| Formula | Space group | System | Method | Result |
|---|---|---|---|---|
| Ti2Rh | I4/mmm | -3.6% biaxial strain in the (001) plane | HISS | mean Fermi velocity 5.785 10⁵ m/s; energy relative to the unstrained cell 43.33 meV/atom; mean in-plane stress, positive in tension -12.83 GPa |
| ScCuSi | No. 189 | - | HSE06 hybrid DFT | density of states within about 0.2 eV of the Fermi level 0.121 states/eV per atom |
| calcium disulfide | No. 63 | - | TM | volume 24.0 Å³ per atom |
| Ba3ZnO4 | No. 65 | - | r2SCAN meta-GGA | energy of formation -2.21 eV per atom |
| LaTeF | P-6m2 | - | B3PW91 | calculated band gap 1.84 eV |
| TaNbCo3Ag | No. 160 | - | vdW-DF2 | volume 15.1 Å³ per atom |
| Hf3S4Te2 | No. 12 | - | mBEEF | calculated band gap 0.00 eV |
| PbHgS2 | No. 31 | 1 GPa | MS0 | calculated band gap 0.22 eV |